formula	case	theory	remark	²⁷Al nuclear quadrupole coupling constant (NQCC) [MHz]	N↑ − N↓ in the atom's Voronoi cell [electrons]
corundum (Al2O3)	Al-site Mo (Mo_{Al}), charge +1, spin 1, about C1 symmetry, nucleus: Al with 6 O at 1.85 to 1.98 Å, 3.55 Å from the atom with the most spin, mean of 2 alike	r2SCAN on HSE06 geometries	-	1.44	0.004
aluminum nitride (AlN)	Ca–Mg defect pair (Ca_{Al}–Mg_{Al}), charge 0, spin 1, about Cs symmetry, nucleus: Al with 4 N at 1.86 to 1.94 Å, 1.94 Å from the atom with the most spin	PBEsol on HSE06 geometries	the ground state is unsure	7.48	0.002